Crystal & Space group & Case & Functional & Remark & Result \\
\hline
HfSiO4 & I41/amd & F on O's site next to a vacancy of Hf, charge -1, C1 symmetry, local vibrational mode: the highest of 3 found about its light atoms, mainly a stretch of Si-F, in a phonon gap & r2SCAN meta-GGA & its lab check passed, but had no case like this & ω_harm 833 cm⁻¹; harmonic vibrational frequency with silicon-30 substituted for silicon-28 at a site 1.61 Å from the defect's fluorine atom 823 cm⁻¹ \\
β-gallium oxide & C2/m & N_O-Si_Ga, charge 0, at a 4-fold site of O and a 4-fold site of Ga, Cs symmetry, local vibrational mode: the highest of 4, shared by the defect's N and Si & r2SCAN meta-GGA & its lab check passed, but had no case like this & ω_harm 932 cm⁻¹; harmonic wavenumber for ²⁸Si → ³⁰Si isotopic substitution at the Si atom of the defect 926 cm⁻¹; harmonic vibrational frequency with the defect's ¹⁴N replaced by ¹⁵N 912 cm⁻¹ \\
OH-covered monoclinic HfO2(-111) (2.3 terminal OH nm⁻², 2.3 bridging OH nm⁻²) & - & gain peak (mostly the C-H stretch of CH2 bonded to Al and C) in the infrared difference spectrum (after less before, reacting groups only, field normal to the surface, 20 cm-1 line width) of the step O-H* + AlEt3 → O-AlEt2* + C2H6, 1.3 nm² surface cell & r2SCAN+rVV10 & such values missed their lab check in r2SCAN+rVV10; the product may have lower forms & harmonic vibrational wavenumber ν̃ 2896 cm⁻¹ \\
β-Si3N4(0001) with 6.0 NH2 and 6.0 NH per nm² & - & band of the rock of CH2 bonded to C and Si (mixed with the rock of CH3 bonded to C; one mode per cell) at the reacting site after the step N-H* + Si(nPr)Cl3 → N-Si(nPr)Cl2* + HCl, 1.5 nm² cell & rev-vdW-DF2 & such values missed their lab check in r2SCAN+rVV10; the product may have lower forms & harmonic vibrational wavenumber ν̃ 795 cm⁻¹ \\
bare α-Al2O3(0001) & - & band of the antisymmetric N-C stretch of CH3 bonded to N (the lower in wavenumber of 2 such; one mode per cell) at the reacting site after the step SiMe2(NMe2)2 → SiMe2(NMe2)* + NMe2*, 1.4 nm² cell & rev-vdW-DF2 & such values missed their lab check in r2SCAN+rVV10; other bonds also changed, which the equation doesn't show; the product may have lower forms & harmonic vibrational wavenumber ν̃ 1008 cm⁻¹ \\
θ_O = 0.5 ML on Mo(110), threefold hollow sites, (2×1) & - & band of the rock of CH3 bonded to N (mixed with the antisymmetric N-C stretch of CH3 bonded to N; the 3rd highest in wavenumber of 4 such; 2 modes per cell) at the reacting site after the step SiMe3(NMe2) → SiMe3* + NMe2*, 1.1 nm² surface cell & GGA-PBEsol & such values missed their lab check in r2SCAN+rVV10; the product may have lower forms & intensity-weighted mean harmonic frequency 1062 cm⁻¹ \\
a-InGaZnO4 (6.9 OH/nm²) & - & band of the rock of SiH3 bonded to O (mixed with the skeletal bend at SiH3 bonded to O; 2 modes per cell) at the reacting site before the step O-SiH3* + H2O → O-SiH2(OH)* + H2 (earlier: SiH3(NiPr2) binds at O-H and loses NiPr2 as HNiPr2), 1.2 nm² surface cell & r2SCAN+rVV10 & such values missed their lab check in r2SCAN+rVV10; one small patch, and a learned potential made the glass & intensity-weighted mean harmonic frequency 730 cm⁻¹; harmonic frequency ω of the deuterated analog (D for H) 562 cm⁻¹ \\
OH-terminated α-cristobalite SiO2(101) with 4.9 single Si-OH groups per nm² & - & band of the O-H stretch of OH bonded to Hf and Si (one mode per cell) at the reacting site after the step Hf-O-H* + ZnEt2 → Hf-O-ZnEt* + C2H6 (earlier: HfCl4 binds at O-H and loses Cl as HCl, then H2O replaces the grafted group's Cl with OH, releasing HCl (three times)), 1.6 nm² surface cell & r2SCAN+rVV10 & such values missed their lab check in r2SCAN+rVV10; the product may have lower forms & harmonic vibrational wavenumber ν̃ 3666 cm⁻¹; anharmonicity-corrected wavenumber (Morse model) 3472 cm⁻¹; harmonic frequency ω of the deuterated analog (D for H) 2668 cm⁻¹ \\
otherwise H-saturated Si(110) surface & - & band of the Si-H stretch of SiH bonded to Ge and two Si (one mode per cell) at the reacting site after the step AsH3(g) → AsH2* + H* (at two bonded surface atoms (bare Ge and bare Ge)), 1.3 nm² surface cell & GGA-PBEsol & the product may have lower forms & harmonic vibrational wavenumber ν̃ 2077 cm⁻¹ \\
cadmium telluride & - & In_Cd-H_i, charge 0, C3v symmetry, local vibrational mode: the highest of 3, mainly a stretch of In-H & HSE06 at r2SCAN's lattice & - & harmonic frequency calculated in the 64-atom host supercell with one k-point 1609 cm⁻¹ \\
bare Ru(0001) & - & band of the symmetric Ru-Mo stretch of Mo bonded to two Cl and four Ru (mixed with the symmetric Mo-Cl stretch of Cl bonded to Mo and Ru; one mode per cell) at the reacting site after the step MoCl3* → MoCl2* + Cl* (earlier: MoCl5 dissociates at its bond to Cl, then the fragment gives Cl to the face), 1.0 nm² cell & GGA-PBEsol & such values missed their lab check in r2SCAN+rVV10; other bonds also changed, which the equation doesn't show; the product may have lower forms & harmonic vibrational wavenumber ν̃ 315 cm⁻¹ \\
clean Si0.25Ge0.75(001)-2×1 & - & band of the Si-Si stretch of SiH bonded to two Cl and Si (mixed with the symmetric Si-Cl stretch of Cl bonded to Si; motion of the slab's own bonds; one mode per cell) at the reacting site after the step SiH2Cl2(g) → SiHCl2* + H* (at the two atoms of one dimer (bare Si and bare Si)), 2.5 nm² cell & r2SCAN+rVV10 & the product may have lower forms & harmonic vibrational wavenumber ν̃ 448 cm⁻¹ \\